K$_5$H$_4$F(100) (Immm), 5.9 Å slab; HISS (remark: doubtful: it includes the strain energy of another functional's geometry); surface formation energy 0.36 J/m^2
Ti2NiAl (I4/mmm), (100) surface, 10.3 Å film; r2SCAN meta-GGA; mean nearest-neighbor separation 2.534 Å; film thickness measured between the outermost atomic centers 8.216 Å; minimum interatomic distance 2.399 Å
AgMnSe2 (P-3m1); SevenNet-0 (machine-learned potential); formation enthalpy -0.21 eV atom⁻¹
V$_2$Mo$_2$S$_4$TeSe$_3$ (Pm); r2SCAN+D3(BJ); net spin moment 0.15 μB/atom
Na$_2$MnGeO$_4$ (Pc); DFT-LDA; maximum local spin moment 4.709 μB
Hf4Cr2CN5 (P-3m1), neutral C interstitial, 48-atom cell; HSE06 hybrid DFT (remark: doubtful); total magnetization of the cell 14.25 μB; maximum local spin moment 2.699 μB
HfZrCS (P-6m2); r2SCAN+D3(BJ); average DOS within approximately ±0.4 eV of the Fermi level 0.208 states/eV per atom
Hf$_2$Sn$_2$S$_5$Se$_3$ (Pm), Sb$_{\mathrm{S}}$ defect (site 2 of 5), substitution level 1/10; HSE06+D3(BJ) (remark: doubtful: it includes the strain energy of another functional's geometry); substitution energy E$_{sub}$ 3.55 eV